Calculated properties

Q: What does PBEsol give for cubic NaBaSrO6I (F-43m, cubic) (remark: doubtful)?
A: The nearest-neighbor distance averaged over all atoms is 2.150 angstrom.

Task: estimate the r²SCAN result for the (0001) surface of CrPt3 (P63/mmc) (11.2 Å film).
Answer: nearest-neighbor distance averaged over all atoms 2.729 angstrom, slab thickness between the outermost nuclei 9.124 angstrom and shortest interatomic contact 2.705 angstrom

Task: estimate the r²SCAN result for the cubic titanium nickel antimonide TiNiSb(110) surface (F-43m, cubic) (t_film = 6.2 Å).
Answer: nearest-neighbor distance averaged over all atoms 2.502 angstrom, slab thickness between the outermost nuclei 4.499 angstrom and shortest interatomic contact 2.420 angstrom

Q: What does HSE06 give for the rhombohedral MgPb3S2Se2(10-10) surface (R-3m, rhombohedral) (t_film = 4.7 Å)?
A: The nearest-neighbor distance averaged over all atoms is 2.670 angstrom, the slab thickness between the outermost nuclei is 4.456 angstrom and the shortest interatomic contact is 2.413 angstrom.

Task: estimate the r²SCAN result for the tetragonal ScSbSe(110) surface (P4/nmm, tetragonal) (t_film = 8.0 Å).
Answer: nearest-neighbor distance averaged over all atoms 2.738 angstrom, slab thickness between the outermost nuclei 5.751 angstrom and shortest interatomic contact 2.574 angstrom

Q: What does r²SCAN give for the (11-20) surface of hexagonal La2O2S (P-3m1) (8.0 Å film)?
A: The nearest-neighbor distance averaged over all atoms is 2.423 angstrom, the slab thickness between the outermost nuclei is 6.199 angstrom and the shortest interatomic contact is 2.269 angstrom.

Task: estimate the r²SCAN result for the monoclinic barium gallium silicide Ba3Ga4Si2(110) surface (C2/m, monoclinic) (t_film = 8.1 Å).
Answer: nearest-neighbor distance averaged over all atoms 2.728 angstrom, slab thickness between the outermost nuclei 7.136 angstrom and shortest interatomic contact 2.352 angstrom

Q: What does r²SCAN give for the hexagonal Ca-La-Pt-In compound CaLaPt4In2(11-20) surface (P-6m2, hexagonal) (t_film = 6.9 Å)?
A: The nearest-neighbor distance averaged over all atoms is 2.770 angstrom, the slab thickness between the outermost nuclei is 4.784 angstrom and the shortest interatomic contact is 2.697 angstrom.

Task: estimate the r²SCAN result for the monoclinic hafnium niobium carbide HfNb5C4(100) surface (C2/m, monoclinic) (t_film = 6.6 Å).
Answer: nearest-neighbor distance averaged over all atoms 2.150 angstrom, slab thickness between the outermost nuclei 4.719 angstrom and shortest interatomic contact 2.111 angstrom

Task: estimate the PBEsol result for a (0001)-oriented slab of Fe-Co compound FeCo4 (around 8 Å thick, {111} surface in the parent cubic setting, substitutional Ni on the outermost Co sites).
Answer: nearest-neighbor distance averaged over all atoms 2.302 angstrom, out-of-plane distance between the outermost atoms 7.021 angstrom and distance from a substituted site to the nearest host atom in the film 2.322 angstrom

Q: What does r²SCAN give for the tetragonal Hf4GeSi(100) surface (I422, tetragonal) (t_film = 13.1 Å)?
A: The nearest-neighbor distance averaged over all atoms is 2.709 angstrom, the slab thickness between the outermost nuclei is 11.57 angstrom and the shortest interatomic contact is 2.613 angstrom.

Task: estimate the PBEsol result for the tetragonal Y-Zn compound Y5Zn(110) surface (P4/mmm, tetragonal) (t_film = 10.0 Å).
Answer: nearest-neighbor distance averaged over all atoms 3.179 angstrom, slab thickness between the outermost nuclei 7.295 angstrom and shortest interatomic contact 2.963 angstrom

Q: What does r²SCAN give for the hexagonal cobalt nickel arsenide CoNiAs(10-10) surface (P-62m, hexagonal) (t_film = 20.8 Å)?
A: The nearest-neighbor distance averaged over all atoms is 2.293 angstrom, the slab thickness between the outermost nuclei is 19.32 angstrom and the shortest interatomic contact is 2.234 angstrom.

Q: What does r²SCAN+D3(BJ) give for a two-dimensional (2D) nanosheet of monoclinic TiSnSe2Te2 (P2/m, monoclinic) (thickness 1 layer)?
A: The nearest-neighbor distance averaged over all atoms is 2.688 angstrom, the out-of-plane distance between the outermost atoms is 3.640 angstrom, the a-axis lattice constant is 3.733 angstrom and the unit-cell parameter b is 6.829 angstrom.

Task: estimate the r²SCAN result for the rhombohedral platinum aluminum silicide PtAl4Si(10-10) surface (R-3m, rhombohedral) (t_film = 3.7 Å).
Answer: nearest-neighbor distance averaged over all atoms 2.462 angstrom, slab thickness between the outermost nuclei 2.798 angstrom and shortest interatomic contact 2.397 angstrom

Q: What does HSE06+D3 give for a two-dimensional (2D) nanosheet of monoclinic Hf2SnS4Se2 (Cm, monoclinic) (thickness 1 layer)?
A: The nearest-neighbor distance averaged over all atoms is 2.543 angstrom, the out-of-plane distance between the outermost atoms is 3.183 angstrom, the a-axis lattice constant is 3.667 angstrom and the unit-cell parameter b is 19.23 angstrom.